crystal  system  theory  remark  reaction energy of the ligand's uptake [eV]
amorphous-phase HfO2, θ(F) = 6.7 nm⁻²  reaction Hf* + F* + SiBr4(g) → HfBr* + SiFBr3(g) at a top Hf atom (originally bonded to 5 F and 1 O), 1.19 nm² slab cell  RPBE//r2SCAN+rVV10  not checked against measurements; one patch of a glass that a learned potential made; the surface is metastable, as it has a lower form  -0.09
(-111)-oriented β-ZrF4 surface  reaction Zr(hfac)3* + F* + Hhfac(g) → Zr(hfac)4* + HF(g) at a top Zr atom (originally bonded to 6 F), 1.80 nm² slab cell  RPBE//r2SCAN+rVV10  not checked against measurements; a state may be metastable; crowded by its periodic images  0.10
α-AlF3(01-12) at its fivefold site  reaction AlH* + F* + SiH4(g) → AlH2* + SiH3F(g) at a top Al atom (originally bonded to 5 F), 1.92 nm² cell  r2SCAN+rVV10  not checked against measurements; a state may be metastable  1.19
bare NiO(100) surface  reaction Ni(OCH3)* + CH3OH(g) → Ni(OCH3)2* + H* (on O) at a top Ni atom (originally bonded to 5 O), 1.38 nm² slab cell  ωB97M-V//r2SCAN+rVV10  not checked against measurements; another spin state is close in energy  -1.11